{"compound": "Si(100)-(2×1) surface with every surface dimer terminated by one Cl per atom", "system": "etch step Cl(g) → Cl (on its neighbour Si), with none of the surface's bonds parted (the first reaction of Cl• near the Si-Si back bond of (*Si)2(*SiCl)SiCl; doped with As; As in place of a subsurface Si, two bonds from the site), 1.18 nm² supercell", "method": "r²SCAN+rVV10", "remark": "the etchant has already bound at the start; the saddle may be that of another motion; without the halogen atom's spin-orbit coupling", "zero-point correction to the transition-state energy (relative to the separated reactants) [eV]": 0.01}
{"compound": "Ru", "space_group": "No. 194", "system": "In randomly substituted for Ru, 3.1 defects per 100 lattice sites", "method": "LDA on PBEsol geometries", "density of states at the Fermi level [states/(eV atom)]": 0.82}
{"compound": "bare Mo(110)", "system": "band of the bend of OH bonded to three Mo (the higher in wavenumber of 2 such; one mode per cell) at the reacting site before the step OH* → O* + H* (earlier: OH is adsorbed alone), 1.1 nm² cell", "method": "r²SCAN+rVV10", "remark": "not checked against measurements", "infrared intensity (per cell, field normal to the surface) [km/mol]": 0.0}
{"compound": "Ru substituting for Al at the Σ7 (321)[-111] symmetric tilt grain boundary in CsCl-type NiAl", "system": "1.09 solute atoms per nm²", "method": "r2SCAN", "remark": "not checked against measurements", "segregation energy from the same sort of site in bulk NiAl (negative if bound) (most stable site) [eV]": -0.62}
{"compound": "tetragonal HfO2", "system": "Ir dopant on a Hf site (Ir_Hf)", "method": "r²SCAN with HSE06 band edges", "remark": "spin-orbit coupling matters here, and is left out; less sure for a partly filled d or f shell; the host's gap may be too narrow", "transition level above valence band (+2/+1) [eV]": 1.83, "transition level below conduction band (+2/+1) [eV]": 4.54, "transition level above valence band (+1/0) [eV]": 2.22, "transition level below conduction band (+1/0) [eV]": 4.14, "transition level above valence band (0/-1) [eV]": 3.11, "transition level below conduction band (0/-1) [eV]": 3.26}
{"compound": "extra Mo atom in low-density amorphous SiO2", "system": "ensemble mean over amorphous models, lowest-energy site in each", "method": "r2SCAN", "remark": "not checked against measurements; the glass is a bond-switching model", "transition level above valence band (+2/+1) [eV]": 2.30, "transition level above valence band (+1/0) [eV]": 3.63}
{"compound": "p(2×2)-O/Ir(111) (0.25 ML, fcc hollow)", "system": "surface Ir atom (bonded to O and 9 Ir, and to Br of the adsorbate; 1.1 Å below the adsorbate-free surface's top heavy atom; one of 3 alike) beside reacted SiBr4 (split into Br2Si (on Ir and O) and 2 × Br (on Ir)), adsorption density 0.98 nm⁻²", "method": "r²SCAN on r²SCAN+rVV10 geometries", "remark": "other products may be lower", "Bader charge of Ir (ground state) [e]": 0.26, "Bader charge of Ir (with the core hole, counting its charge) [e]": 0.09, "range of the initial-state Ir 4f7/2 shifts over the like atoms (highest less lowest) [eV]": 0.16}
{"compound": "rearranged amorphous Si3N4 with NH2 and NH groups", "system": "one impact of a neutral 50 eV Ar atom, θi = 0°, b = 1.32 Å from N at −3.1 Å and 1.86 Å from N at −2.8 Å relative to the top, T_slab = 0 K, depth positive below the host's top atom and negative above", "method": "r²SCAN molecular dynamics", "remark": "one trajectory, not a mean; a learned potential made the glass", "kinetic energy of the slab (at 260 fs) [eV]": 9.33}
{"compound": "SiF2CH3_ads → SiFCH3_ads + F_ads on silicon-terminated Mo5Si3(110)", "method": "r²SCAN+rVV10//rev-vdW-DF2", "remark": "not checked against measurements", "reaction energy (each species adsorbed separately) [eV]": 0.19}
{"compound": "antiferroelectric PbZrO3", "system": "Cr dopant on a Pb site (Cr_Pb), site 4g, CN = 4 (O), d_avg = 2.50 Å", "method": "G₀W₀@r²SCAN + r²SCAN relaxation energies", "remark": "less sure for a partly filled d or f shell; a charge may not be stable; the carriers may be the host's own; the host's gap is unsure; not converged with the cell's size; not checked against measurements", "transition level above valence band (+4/+3) [eV]": 0.15}
{"compound": "a-Si2N2O (1.7 NH2 nm⁻², 3.4 OH nm⁻², 3.4 NH nm⁻²)", "system": "etch step (*NH)(*O)Si(OH)2 + H2O(g) → (*O)Si(OH)3 + *NH2 (H2O breaking the Si-N back bond, with a neighbouring group of the surface as the proton's relay; once the site has reacted with 1 H2O), initial d(Si-O) = 1.62, 1.63, 1.66 Å and d(Si-N) = 1.71 Å at the reacting Si, 1.71 Å bond broken, cell area 1.18 nm²", "method": "RPBE//r²SCAN+rVV10", "remark": "r2SCAN+rVV10 missed its lab check on barriers; its edge-sharing tetrahedra may be unusually reactive; one patch of a glass that a learned potential made; one site of one small amorphous model; the surface is metastable, as it has a lower form", "activation barrier (from the adsorbed state) [eV]": 2.49, "transition-state energy (relative to the separated reactants) [eV]": 2.05, "reverse barrier [eV]": 0.72}
{"compound": "gaseous TiMeCl3", "system": "name: trichloro(methyl)titanium", "method": "binary-encounter-Bethe (BEB) theory on G0W0 levels//ωB97X-D3(BJ)", "remark": "not checked against measurements", "electron-impact ionization rate coefficient (Maxwellian electrons, kT = 2 eV) [m³/s]": 2.7e-16, "electron-impact ionization rate coefficient (Maxwellian electrons, kT = 3 eV) [m³/s]": 2.8e-15, "electron-impact ionization rate coefficient (Maxwellian electrons, kT = 5 eV) [m³/s]": 2.1e-14, "electron-impact ionization rate coefficient (Maxwellian electrons, kT = 10 eV) [m³/s]": 1.2e-13}